DFT results

the reactant complex of the gas-phase protolysis Ir(acac)(cod) + HCl → Ir(cod)Cl + Hacac, singlet; Hacac: acetylacetone (enol), acac: acetylacetonate, cod: 1,5-cyclooctadiene by ωB97X-D3(BJ) -> iridium–oxygen distance for the bond that the reaction cleaves 2.05 Å, Ir-O Mayer bond order (bond broken by the reaction) 0.94, hydrogen–chlorine distance for the bond that the reaction cleaves 1.33 Å, H-Cl Mayer bond order (bond broken by the reaction) 0.77, separation of the iridium and chlorine atoms between which the reaction forms a bond 3.44 Å, Ir-Cl Mayer bond order (bond formed by the reaction) 0.13
transition state of the gas-phase silylation Ir(acac)(cod) + Si2H6 → Ir(SiH3)(cod) + SiH3OC(CH3)(CHC(CH3)(O)), singlet path, step 2 of 2; acac: acetylacetonate, cod: 1,5-cyclooctadiene by ωB97X-D3(BJ) -> iridium–oxygen distance for the bond that the reaction cleaves 2.23 Å, Ir-O Mayer bond order (bond broken by the reaction) 0.36, length of the Si-Si bond cleaved in the reaction 3.22 Å, Mayer index for the Si–Si bond that undergoes scission 0.07, separation of the iridium and silicon atoms between which the reaction forms a bond 2.35 Å, Ir-Si Mayer bond order (bond formed by the reaction) 0.96
an intermediate of the gas-phase ligand exchange Ir(acac)(CO)2 + SiH2Cl2 → IrCl(CO)2 + SiH2ClOC(CH3)(CHC(CH3)(O)), singlet, with both the old and the new bonds; acac: acetylacetonate by ωB97X-D3(BJ) -> iridium–oxygen distance for the bond that the reaction cleaves 2.09 Å, Ir-O Mayer bond order (bond broken by the reaction) 0.36, silicon–chlorine distance for the bond that the reaction cleaves 2.18 Å, Si-Cl Mayer bond order (bond broken by the reaction) 0.83, separation of the iridium and chlorine atoms between which the reaction forms a bond 2.45 Å, Ir-Cl Mayer bond order (bond formed by the reaction) 0.42
the gas-phase ligand exchange Ir(acac)(cod) + Si2H6 → IrH(cod) + CH3C(O)CHC(CH3)OSiH2SiH3, acac: acetylacetonate, cod: 1,5-cyclooctadiene by ωB97X-D3(BJ) -> distance between the Ir and O atoms of the reacting bond in the first reactant 2.06 Å, Ir-O Mayer BO (reacting bond, reactant 1) 0.87, Ir Hirshfeld charge (first reactant) 0.20 e, internuclear distance of the reacting Si–H bond in the second reactant 1.49 Å, Mayer bond order of the reacting Si-H bond in the second reactant 0.95, second reactant's Hirshfeld charge on the reaction-site silicon atom 0.2 e
the transition state of the gas-phase ligand exchange Ir(acac)(CO)2 + Al(CH3)2Cl → IrCl(CO)2 + Al(acac)(CH3)2, singlet path, step 2 of 2; acac: acetylacetonate by ωB97X-D3(BJ) -> iridium–oxygen distance for the bond that the reaction cleaves 2.08 Å, Ir-O Mayer bond order (bond broken by the reaction) 0.34, aluminum–chlorine distance for the bond that the reaction cleaves 2.42 Å, Al-Cl Mayer bond order (bond broken by the reaction) 0.52, separation of the iridium and chlorine atoms between which the reaction forms a bond 2.36 Å, Ir-Cl Mayer bond order (bond formed by the reaction) 0.54
gas-phase protolysis Ir(C2H4)2Cp + HCOOH → Ir(C2H4)2(HCOO) + CpH by ωB97X-D3(BJ) -> newly formed Ir–O bond distance in product 1 2.15 Å, BO_Mayer(Ir–O) of the new bond in product 1 0.79, first product's Hirshfeld charge on iridium 0.24 e, r(H–C) for the bond formed in the second product 1.11 Å, BO_Mayer(H–C) of the new bond in product 2 0.92
gaseous IrO4⁺, singlet, cation of: iridium tetroxide by ωB97X-D3(BJ) -> distance between the central Ir atom and a coordinating O atom 1.669 Å, angle subtended at Ir by two O atoms 109 degrees
gas-phase ligand exchange Ir(acac)(CO)2 + SiH(CH3)3 → IrH(CO)2 + Si(CH3)3(OC(CH3)(CHC(CH3)(O))), acac: acetylacetonate by ωB97X-D3(BJ) -> distance between the Ir and O atoms of the reacting bond in the first reactant 2.04 Å, Ir-O Mayer BO (reacting bond, reactant 1) 0.94, Ir Hirshfeld charge (first reactant) 0.09 e, internuclear distance of the reacting Si–H bond in the second reactant 1.49 Å, Mayer bond order of the reacting Si-H bond in the second reactant 0.94, Hirshfeld (stockholder) charge of silicon in the second reactant 0.36 e